Relaxed structures from a DFT study of Cd on Zn's site at the threading edge (a-type) dislocation in ZnO (P63mc)

They can include metastable forms and reference structures, such as a clean host or a free molecule. Learned potentials proposed many of the starting structures, and made any amorphous part.

The defect in the dipole's cell (CdO340Zn339), relaxed in r2SCAN:
680
Lattice="27.3351 0 0 1.646 28.0585 -0.0001 0 0 10.4225" pbc="T T T"
Zn 6.304 9.127 0.005
Zn 10.828 17.73 0
Zn 7.69 17.755 0.001
Zn 18.664 20.241 0.004
Zn 27.135 20.28 0.003
Zn 6.06 20.537 -0.001
Zn 12.46 20.509 0
Zn 9.266 20.559 0
Zn 22.914 25.5 0.011
Zn 19.512 25.599 0
Zn 26.328 25.6 0
O 12.026 8.922 1.948
O 6.271 9.175 1.948
O 9.195 9.286 1.928
O 4.635 11.916 1.949
O 10.802 12.027 1.943
O 21.366 14.149 1.938
O 24.425 14.166 1.936
O 18.351 14.361 1.949
O 27.43 14.415 1.946
O 22.894 16.941 1.91
O 19.922 17.171 1.937
O 25.864 17.206 1.934
O 21.523 19.996 1.899
O 24.261 20.003 1.886
O 20.997 22.85 1.949
O 24.825 22.859 1.949
O 19.588 0.19 1.989
O 22.959 0.178 1.989
O 16.183 0.32 1.985
O 26.38 0.286 1.984
O 2.497 0.461 1.984
O 12.755 0.512 1.986
O 5.94 0.638 1.989
O 9.338 0.658 1.99
O 21.28 2.895 1.981
O 24.653 2.917 1.981
O 0.734 3.03 1.98
O 17.914 2.953 1.981
O 14.513 3.097 1.981
O 4.187 3.224 1.985
O 11.076 3.312 1.988
O 7.643 3.45 2
O 22.958 5.633 1.973
O 19.632 5.659 1.973
O 26.302 5.684 1.973
O 2.354 5.823 1.975
O 16.296 5.756 1.973
O 12.914 5.931 1.973
O 5.805 6.1 1.987
O 9.447 6.243 1.993
O 18.158 8.538 1.963
O 21.328 8.45 1.963
O 24.515 8.462 1.962
O 27.673 8.579 1.961
O 15.042 8.703 1.96
O 3.406 8.795 1.957
O 19.806 11.348 1.955
O 22.903 11.286 1.952
O 25.992 11.377 1.953
O 16.757 11.534 1.957
O 1.683 11.606 1.954
O 13.752 11.752 1.953
O 7.692 12.108 1.95
O 15.351 14.59 1.956
O 3.077 14.698 1.953
O 12.354 14.811 1.955
O 6.132 14.891 1.958
O 9.262 14.927 1.958
O 16.942 17.428 1.956
O 1.508 17.496 1.953
O 13.921 17.614 1.961
O 4.564 17.679 1.961
O 10.83 17.733 1.964
O 7.69 17.757 1.964
O 18.637 20.258 1.963
O 27.159 20.293 1.961
O 2.9 20.444 1.961
O 15.589 20.402 1.963
O 6.066 20.533 1.966
O 12.455 20.507 1.967
O 9.266 20.554 1.968
O 17.637 23.021 1.98
O 28.205 23.039 1.978
O 4.256 23.198 1.975
O 14.277 23.184 1.977
O 7.607 23.276 1.976
O 10.942 23.271 1.976
O 22.913 25.479 2.009
O 19.493 25.61 1.992
O 26.346 25.605 1.991
O 2.46 25.778 1.982
O 16.069 25.793 1.984
O 5.89 25.937 1.982
O 12.664 25.947 1.983
O 9.282 25.996 1.983
Zn 22.901 18.757 2.531
Cd 22.909 21.754 2.502
Zn 19.584 2.074 2.601
Zn 22.97 2.062 2.601
Zn 16.179 2.203 2.6
Zn 26.386 2.167 2.6
Zn 2.502 2.344 2.6
Zn 12.748 2.4 2.599
Zn 5.961 2.531 2.601
Zn 9.332 2.551 2.602
Zn 17.942 4.828 2.598
Zn 21.288 4.769 2.6
Zn 24.64 4.792 2.599
Zn 0.688 4.903 2.599
Zn 14.568 4.972 2.596
Zn 4.127 5.096 2.601
Zn 11.129 5.189 2.603
Zn 7.641 5.351 2.606
Zn 19.718 7.524 2.601
Zn 22.925 7.499 2.6
Zn 26.128 7.545 2.601
Zn 16.548 7.611 2.599
Zn 1.945 7.656 2.6
Zn 13.45 7.742 2.596
Zn 4.988 7.834 2.601
Zn 10.464 7.934 2.595
Zn 21.336 10.307 2.598
Zn 24.477 10.318 2.598
Zn 18.221 10.393 2.599
Zn 27.583 10.432 2.597
Zn 3.275 10.647 2.592
Zn 15.174 10.558 2.595
Zn 12.171 10.769 2.587
Zn 6.222 11.01 2.608
Zn 9.229 11.107 2.601
Zn 22.902 13.133 2.588
Zn 19.791 13.194 2.591
Zn 26.01 13.224 2.589
Zn 16.769 13.388 2.592
Zn 1.688 13.46 2.589
Zn 13.769 13.606 2.591
Zn 4.67 13.76 2.599
Zn 7.709 13.943 2.608
Zn 10.772 13.864 2.601
Zn 21.337 15.982 2.576
Zn 24.465 15.999 2.574
Zn 18.343 16.21 2.588
Zn 27.455 16.264 2.585
Zn 15.361 16.446 2.594
Zn 3.099 16.548 2.597
Zn 6.151 16.738 2.605
Zn 12.336 16.659 2.601
Zn 9.253 16.774 2.606
Zn 20.011 19.012 2.585
Zn 25.786 19.049 2.58
Zn 1.413 19.349 2.595
Zn 17.061 19.282 2.595
Zn 4.507 19.535 2.599
Zn 13.991 19.47 2.598
Zn 7.671 19.614 2.602
Zn 10.848 19.589 2.601
Zn 19.297 22.035 2.573
Zn 26.536 22.075 2.574
Zn 15.922 22.243 2.585
Zn 2.595 22.288 2.585
Zn 5.948 22.395 2.593
Zn 9.273 22.419 2.596
Zn 12.591 22.367 2.593
Zn 21.162 24.693 2.599
Zn 24.668 24.701 2.598
Zn 17.736 24.891 2.595
Zn 28.112 24.906 2.594
Zn 4.211 25.07 2.595
Zn 7.599 25.148 2.599
Zn 10.962 25.142 2.6
Zn 14.33 25.056 2.597
Zn 22.916 27.38 2.601
Zn 19.499 27.492 2.603
Zn 26.341 27.485 2.603
Zn 2.458 27.658 2.598
Zn 16.07 27.676 2.599
Zn 5.903 27.82 2.599
Zn 12.66 27.83 2.6
Zn 9.289 27.876 2.603
Zn 7.771 8.338 2.768
O 10.491 7.927 4.546
O 9.216 11.065 4.547
O 22.904 13.128 4.549
O 21.339 15.976 4.53
O 24.467 15.994 4.529
O 22.902 18.765 4.481
O 20.039 19.018 4.545
O 25.758 19.061 4.544
O 19.584 2.086 4.59
O 22.971 2.076 4.59
O 16.183 2.212 4.589
O 26.383 2.182 4.588
O 2.499 2.365 4.589
O 12.748 2.413 4.591
O 5.954 2.534 4.596
O 9.334 2.551 4.596
O 17.945 4.839 4.58
O 21.289 4.78 4.58
O 24.638 4.807 4.58
O 0.684 4.92 4.581
O 14.572 4.983 4.581
O 4.125 5.112 4.588
O 11.123 5.203 4.591
O 7.626 5.313 4.605
O 19.721 7.527 4.568
O 22.925 7.505 4.568
O 16.555 7.611 4.565
O 26.127 7.551 4.567
O 1.947 7.66 4.563
O 13.463 7.738 4.558
O 4.993 7.836 4.559
O 7.8 8.037 4.612
O 21.336 10.305 4.562
O 24.48 10.316 4.561
O 18.219 10.388 4.563
O 27.59 10.428 4.561
O 15.171 10.549 4.562
O 3.286 10.643 4.559
O 12.169 10.769 4.553
O 6.249 10.954 4.559
O 19.787 13.189 4.553
O 26.018 13.218 4.551
O 16.761 13.379 4.56
O 1.701 13.453 4.557
O 13.759 13.597 4.56
O 4.688 13.736 4.561
O 10.76 13.847 4.559
O 7.712 13.919 4.561
O 18.347 16.205 4.553
O 27.454 16.261 4.551
O 15.361 16.437 4.565
O 3.105 16.535 4.564
O 12.331 16.648 4.567
O 6.155 16.725 4.568
O 9.251 16.763 4.569
O 1.396 19.341 4.567
O 17.082 19.275 4.569
O 4.499 19.528 4.572
O 13.999 19.462 4.573
O 7.668 19.609 4.574
O 10.85 19.584 4.575
O 19.343 22.038 4.603
O 26.493 22.081 4.599
O 15.935 22.246 4.586
O 2.583 22.293 4.584
O 5.943 22.4 4.582
O 9.273 22.423 4.582
O 12.594 22.37 4.583
O 21.195 24.652 4.611
O 24.638 24.668 4.609
O 17.747 24.896 4.593
O 28.101 24.917 4.59
O 4.206 25.085 4.587
O 14.335 25.066 4.588
O 7.598 25.161 4.587
O 10.963 25.153 4.587
O 22.917 27.39 4.598
O 19.508 27.485 4.599
O 26.333 27.484 4.597
O 2.453 27.677 4.59
O 16.074 27.688 4.592
O 5.899 27.835 4.59
O 12.662 27.841 4.591
O 9.289 27.888 4.592
O 22.919 21.708 4.807
Zn 9.382 6.305 5.144
Zn 19.588 0.205 5.211
Zn 22.959 0.196 5.211
Zn 16.188 0.329 5.206
Zn 26.374 0.299 5.206
Zn 2.495 0.481 5.204
Zn 12.756 0.529 5.204
Zn 5.938 0.647 5.205
Zn 9.34 0.666 5.205
Zn 21.28 2.909 5.205
Zn 24.653 2.934 5.203
Zn 0.732 3.048 5.2
Zn 17.912 2.968 5.202
Zn 14.511 3.112 5.198
Zn 4.189 3.242 5.198
Zn 11.071 3.335 5.195
Zn 7.644 3.432 5.2
Zn 22.958 5.641 5.198
Zn 19.629 5.665 5.197
Zn 26.305 5.692 5.193
Zn 2.365 5.83 5.181
Zn 16.288 5.76 5.188
Zn 12.891 5.935 5.169
Zn 5.833 6.115 5.162
Zn 21.328 8.448 5.2
Zn 18.16 8.531 5.199
Zn 24.515 8.459 5.2
Zn 27.673 8.572 5.199
Zn 15.05 8.691 5.196
Zn 3.404 8.789 5.198
Zn 12.048 8.918 5.192
Zn 6.304 9.127 5.216
Zn 9.207 9.254 5.199
Zn 19.804 11.341 5.201
Zn 22.904 11.281 5.2
Zn 25.998 11.371 5.2
Zn 16.754 11.524 5.198
Zn 1.689 11.599 5.197
Zn 13.754 11.742 5.196
Zn 4.652 11.893 5.199
Zn 10.797 12.011 5.198
Zn 7.697 12.092 5.209
Zn 21.365 14.145 5.194
Zn 24.431 14.162 5.193
Zn 18.345 14.354 5.194
Zn 27.439 14.41 5.192
Zn 15.343 14.579 5.198
Zn 3.091 14.684 5.199
Zn 12.345 14.799 5.203
Zn 6.138 14.882 5.208
Zn 9.26 14.919 5.209
Zn 22.897 16.954 5.157
Zn 19.931 17.17 5.184
Zn 25.858 17.212 5.181
Zn 16.944 17.419 5.202
Zn 1.509 17.487 5.202
Zn 13.919 17.606 5.208
Zn 4.565 17.674 5.21
Zn 10.828 17.729 5.212
Zn 7.69 17.755 5.213
Zn 24.212 19.998 5.247
Zn 18.665 20.248 5.203
Zn 27.136 20.287 5.201
Zn 2.887 20.445 5.211
Zn 15.603 20.399 5.211
Zn 6.06 20.537 5.211
Zn 12.461 20.509 5.212
Zn 9.266 20.559 5.212
Zn 17.673 23.022 5.211
Zn 28.171 23.045 5.209
Zn 4.242 23.211 5.206
Zn 14.29 23.193 5.208
Zn 7.603 23.288 5.208
Zn 10.945 23.281 5.208
Zn 22.914 25.499 5.21
Zn 19.514 25.594 5.21
Zn 26.326 25.594 5.209
Zn 2.451 25.794 5.206
Zn 16.077 25.804 5.207
Zn 5.886 25.953 5.205
Zn 9.283 26.009 5.207
Zn 12.668 25.959 5.206
Zn 21.575 19.961 5.259
Zn 21.132 22.785 5.276
Zn 24.699 22.804 5.276
O 9.195 9.286 7.14
O 21.367 14.153 7.149
O 24.424 14.17 7.148
O 22.894 16.951 7.104
O 19.932 17.181 7.144
O 25.852 17.219 7.142
O 19.587 0.191 7.201
O 22.96 0.18 7.2
O 16.19 0.31 7.198
O 26.374 0.277 7.196
O 2.494 0.457 7.195
O 12.758 0.508 7.197
O 5.939 0.636 7.2
O 9.339 0.656 7.201
O 21.28 2.894 7.193
O 24.654 2.917 7.192
O 0.732 3.026 7.192
O 17.913 2.953 7.192
O 14.515 3.094 7.192
O 4.186 3.223 7.197
O 11.077 3.311 7.199
O 7.643 3.449 7.212
O 22.958 5.633 7.184
O 19.632 5.659 7.184
O 26.302 5.684 7.185
O 2.353 5.822 7.186
O 16.296 5.756 7.184
O 12.915 5.929 7.184
O 5.804 6.1 7.198
O 9.448 6.242 7.204
O 18.158 8.539 7.174
O 21.328 8.451 7.174
O 24.515 8.462 7.173
O 27.673 8.58 7.172
O 15.043 8.704 7.172
O 3.405 8.796 7.169
O 12.026 8.921 7.159
O 6.27 9.175 7.159
O 19.807 11.349 7.166
O 22.903 11.287 7.163
O 25.991 11.379 7.164
O 16.758 11.536 7.168
O 1.681 11.609 7.165
O 13.753 11.752 7.165
O 4.634 11.918 7.16
O 10.802 12.027 7.155
O 7.692 12.109 7.162
O 18.353 14.366 7.161
O 27.426 14.421 7.158
O 15.352 14.592 7.167
O 3.075 14.7 7.164
O 12.354 14.812 7.166
O 6.131 14.892 7.169
O 9.262 14.928 7.169
O 16.948 17.431 7.169
O 1.501 17.5 7.167
O 13.924 17.615 7.173
O 4.56 17.68 7.173
O 10.83 17.733 7.175
O 7.689 17.757 7.176
O 21.555 20.061 7.174
O 24.222 20.074 7.172
O 18.655 20.257 7.161
O 27.14 20.291 7.158
O 2.889 20.443 7.174
O 15.599 20.401 7.175
O 6.062 20.532 7.178
O 12.459 20.506 7.178
O 9.266 20.554 7.179
O 17.672 23.011 7.195
O 28.173 23.029 7.192
O 4.245 23.194 7.187
O 14.289 23.181 7.189
O 7.605 23.274 7.187
O 10.945 23.269 7.188
O 22.914 25.499 7.204
O 19.517 25.584 7.202
O 26.323 25.58 7.201
O 2.451 25.77 7.194
O 16.079 25.785 7.197
O 5.887 25.934 7.193
O 12.668 25.944 7.195
O 9.282 25.994 7.195
O 21.145 22.785 7.257
O 24.687 22.798 7.253
Zn 22.897 18.753 7.749
Zn 22.911 21.658 7.734
Zn 19.583 2.074 7.813
Zn 22.971 2.062 7.813
Zn 16.182 2.196 7.81
Zn 26.384 2.16 7.811
Zn 2.501 2.341 7.811
Zn 12.749 2.397 7.81
Zn 5.96 2.53 7.812
Zn 9.332 2.55 7.813
Zn 17.942 4.828 7.809
Zn 21.288 4.768 7.811
Zn 24.64 4.791 7.811
Zn 0.687 4.901 7.81
Zn 14.569 4.97 7.807
Zn 4.126 5.095 7.812
Zn 11.13 5.187 7.814
Zn 7.641 5.351 7.817
Zn 19.718 7.524 7.812
Zn 22.925 7.499 7.812
Zn 26.128 7.545 7.812
Zn 16.548 7.611 7.81
Zn 1.945 7.655 7.811
Zn 13.45 7.742 7.807
Zn 4.988 7.835 7.812
Zn 10.463 7.933 7.806
Zn 21.336 10.307 7.809
Zn 24.477 10.318 7.809
Zn 18.221 10.394 7.81
Zn 27.582 10.434 7.808
Zn 3.274 10.648 7.803
Zn 15.175 10.559 7.806
Zn 12.171 10.769 7.798
Zn 6.221 11.011 7.819
Zn 9.229 11.107 7.812
Zn 22.902 13.134 7.799
Zn 19.792 13.197 7.802
Zn 26.008 13.227 7.799
Zn 16.771 13.392 7.803
Zn 1.685 13.464 7.799
Zn 13.771 13.607 7.802
Zn 4.668 13.762 7.811
Zn 7.708 13.944 7.819
Zn 10.772 13.865 7.812
Zn 21.344 15.987 7.786
Zn 24.458 16.005 7.784
Zn 18.352 16.217 7.799
Zn 27.443 16.272 7.796
Zn 15.366 16.448 7.805
Zn 3.093 16.551 7.808
Zn 6.148 16.74 7.816
Zn 12.339 16.66 7.812
Zn 9.253 16.775 7.817
Zn 20.028 19.02 7.788
Zn 25.766 19.059 7.787
Zn 17.078 19.288 7.808
Zn 1.395 19.355 7.807
Zn 4.499 19.537 7.81
Zn 13.999 19.472 7.809
Zn 7.669 19.615 7.812
Zn 10.85 19.591 7.812
Zn 19.349 22.021 7.774
Zn 26.487 22.063 7.774
Zn 15.942 22.244 7.793
Zn 2.577 22.289 7.793
Zn 5.942 22.395 7.803
Zn 9.273 22.419 7.807
Zn 12.597 22.367 7.804
Zn 21.2 24.673 7.811
Zn 24.633 24.682 7.81
Zn 17.749 24.882 7.807
Zn 28.1 24.898 7.806
Zn 4.207 25.068 7.806
Zn 7.598 25.146 7.81
Zn 10.963 25.141 7.811
Zn 14.335 25.054 7.808
Zn 22.917 27.386 7.817
Zn 19.507 27.473 7.81
Zn 26.335 27.467 7.81
Zn 2.454 27.652 7.809
Zn 16.073 27.67 7.81
Zn 5.902 27.818 7.809
Zn 12.662 27.828 7.811
Zn 9.29 27.875 7.814
Zn 7.77 8.339 7.98
O 21.338 15.971 9.74
O 24.468 15.989 9.739
O 22.9 18.73 9.688
O 20.017 19.004 9.743
O 25.775 19.049 9.743
O 19.584 2.087 9.802
O 22.972 2.078 9.801
O 16.182 2.213 9.799
O 26.384 2.183 9.798
O 2.499 2.365 9.8
O 12.748 2.413 9.802
O 5.954 2.534 9.807
O 9.333 2.551 9.807
O 17.945 4.84 9.791
O 21.289 4.78 9.791
O 24.639 4.807 9.792
O 0.685 4.92 9.792
O 14.572 4.983 9.791
O 4.125 5.112 9.799
O 11.122 5.203 9.802
O 7.626 5.314 9.816
O 19.721 7.527 9.779
O 22.925 7.505 9.779
O 16.555 7.61 9.776
O 26.128 7.55 9.778
O 1.947 7.66 9.774
O 13.462 7.738 9.769
O 4.993 7.836 9.77
O 10.491 7.927 9.758
O 7.8 8.038 9.824
O 21.336 10.304 9.773
O 24.48 10.315 9.772
O 18.218 10.387 9.773
O 27.591 10.427 9.772
O 15.171 10.548 9.773
O 3.286 10.643 9.77
O 12.168 10.769 9.764
O 6.249 10.954 9.77
O 9.216 11.065 9.759
O 22.904 13.126 9.76
O 19.784 13.185 9.763
O 26.02 13.216 9.761
O 16.76 13.377 9.77
O 1.701 13.452 9.767
O 13.759 13.597 9.772
O 4.688 13.736 9.772
O 10.76 13.847 9.77
O 7.712 13.919 9.772
O 18.345 16.202 9.764
O 27.453 16.259 9.761
O 15.36 16.436 9.776
O 3.105 16.534 9.775
O 12.331 16.648 9.778
O 6.154 16.725 9.779
O 9.251 16.763 9.78
O 1.397 19.341 9.779
O 17.078 19.275 9.781
O 4.5 19.527 9.783
O 13.997 19.462 9.784
O 7.669 19.609 9.785
O 10.849 19.584 9.785
O 19.319 22.025 9.792
O 26.517 22.069 9.789
O 15.93 22.246 9.793
O 2.588 22.293 9.791
O 5.945 22.4 9.792
O 9.273 22.423 9.792
O 12.593 22.37 9.793
O 21.196 24.674 9.817
O 24.638 24.691 9.815
O 17.747 24.896 9.804
O 28.102 24.918 9.802
O 4.207 25.086 9.797
O 14.334 25.067 9.799
O 7.598 25.161 9.797
O 10.963 25.154 9.798
O 22.917 27.392 9.815
O 19.506 27.488 9.806
O 26.336 27.487 9.804
O 2.454 27.678 9.8
O 16.073 27.689 9.802
O 5.9 27.836 9.801
O 12.662 27.841 9.802
O 9.289 27.889 9.803
O 22.922 21.694 9.85
Zn 19.585 0.206 10.421
Zn 22.961 0.197 10.42
Zn 16.187 0.331 10.415
Zn 26.375 0.301 10.415
Zn 2.496 0.482 10.415
Zn 12.755 0.529 10.415
Zn 5.939 0.647 10.416
Zn 9.34 0.666 10.416
Zn 21.28 2.909 10.416
Zn 24.654 2.935 10.414
Zn 0.733 3.048 10.411
Zn 17.911 2.968 10.414
Zn 14.511 3.112 10.408
Zn 4.189 3.242 10.409
Zn 11.071 3.335 10.406
Zn 7.644 3.433 10.411
Zn 22.958 5.641 10.409
Zn 19.629 5.665 10.408
Zn 26.306 5.692 10.404
Zn 2.365 5.83 10.392
Zn 16.288 5.76 10.399
Zn 12.891 5.935 10.38
Zn 5.833 6.115 10.373
Zn 9.382 6.305 10.355
Zn 21.328 8.447 10.411
Zn 18.16 8.53 10.41
Zn 24.515 8.459 10.411
Zn 27.673 8.571 10.41
Zn 15.05 8.69 10.407
Zn 3.404 8.789 10.409
Zn 12.047 8.918 10.403
Zn 9.207 9.254 10.41
Zn 19.803 11.339 10.412
Zn 22.904 11.28 10.412
Zn 25.998 11.369 10.411
Zn 16.754 11.523 10.409
Zn 1.689 11.598 10.408
Zn 13.753 11.742 10.407
Zn 4.652 11.893 10.41
Zn 10.797 12.011 10.409
Zn 7.697 12.092 10.42
Zn 21.363 14.139 10.405
Zn 24.433 14.157 10.403
Zn 18.343 14.352 10.405
Zn 27.439 14.409 10.402
Zn 15.343 14.578 10.409
Zn 3.091 14.684 10.41
Zn 12.345 14.799 10.414
Zn 6.138 14.882 10.419
Zn 9.26 14.919 10.42
Zn 22.897 16.935 10.389
Zn 19.93 17.164 10.399
Zn 25.857 17.209 10.397
Zn 16.944 17.418 10.41
Zn 1.508 17.487 10.41
Zn 13.919 17.606 10.419
Zn 4.565 17.674 10.42
Zn 21.569 19.945 10.413
Zn 24.21 19.995 10.39
Zn 2.888 20.446 10.42
Zn 15.601 20.4 10.42
Zn 21.102 22.785 10.396
Zn 24.729 22.805 10.397
Zn 17.666 23.021 10.418
Zn 28.177 23.044 10.417
Zn 4.244 23.211 10.416
Zn 14.288 23.193 10.417
Zn 7.604 23.289 10.418
Zn 10.945 23.282 10.418
Zn 2.452 25.795 10.416
Zn 16.076 25.805 10.417
Zn 5.887 25.953 10.416
Zn 9.283 26.01 10.418
Zn 12.668 25.96 10.417
